First-principles data

Crystal; Symmetry; System; Theory; Remark; Result; experiment
SiTi; -; film with its surfaces parallel to the (100) planes, ca. 10 Å thick, outermost silicon exchanged for vanadium; vdW-DF2; -; density of states within about 0.2 eV of the Fermi level 0.924 states/eV per atom; -
BiNbO6Sn2; No. 146; 2D sheet, 1L; MS2; -; ionization potential 5.72 eV; -
β-Ge3N4(0001) surface; No. 176; 7.8 Å thick; GGA-PBE; -; electron affinity 5.31 eV; -
Mo2Ti(010) surface; No. 11; 11.0 Å thick; GGA-PBE; -; density of states within about 0.2 eV of the Fermi level 1.004 states/eV per atom; -
CdH2O2; -; 2D sheet; r²SCAN; -; electron affinity 1.78 eV; -
CdB4Sn; Pmmm; As substituting for Sn, 12.5% As; GGA-PBEsol; -; density of states within about 0.4 eV of the Fermi level 0.271 states/eV per atom; -
hexagonal SeZn(10-10) surface; -; 13.8 Å thick; GGA-PBEsol; -; electron affinity 4.06 eV; SeZn (F-43m): electron affinity 4.09 eV (approximate value)
Cd2Zn2S3Te; P3m1; Sb substituting for Te, 1 in 4; GGA-PBEsol; doubtful: the moment doesn't fit the electron count, so bands are partly filled on this k-mesh; "net spin moment of the cell 0.658 μB; largest spin moment on one atom 0.259 μB"; -
Au(111) surface; No. 225; 9.4 Å thick; GGA-PBEsol; -; "mean distance to the nearest neighbour 2.878 Å; distance between the film's outermost nuclei 7.053 Å; shortest distance between two atoms 2.869 Å"; -
β-Y2Si2O7; C2/m; (110) surface, 5.4 Å film; DFT-LDA; -; calculated band gap 3.70 eV; -
TaW; Pm-3m; -; BLYP; -; density of states within about 0.4 eV of the Fermi level 0.710 states/eV per atom; -
Rb2Zr3OF12; R-3m; K substitutional on Rb (site 3 of 3), 1 out of 4; PBE0@PBE; -; "calculated widest gap near the Fermi level 8.801 eV; calculated gap between filled and empty levels 8.801 eV"; -
C3Hf4N; No. 221; neutral N-on-C antisite defect (NC), vs. pure elements, 32 atoms/cell; GGA-PBEsol; doubtful: it includes the strain energy of another functional's geometry; formation energy -2.04 eV; -
NZr2; No. 136; -; vdW-DF-cx; doubtful: it includes the strain energy of another functional's geometry; formation energy -1.41 eV/atom; -
MoN2Ti(10-10) surface; No. 164; 9.8 Å thick; GGA-PBEsol; -; "mean distance to the nearest neighbour 2.075 Å; distance between the film's outermost nuclei 8.592 Å; shortest distance between two atoms 1.967 Å"; -
Heusler ScCu2In; Fm-3m; (110) surface, 11.2 Å film; MACE-MPA-0 (machine-learned potential); -; surface energy 1.16 J/m2; -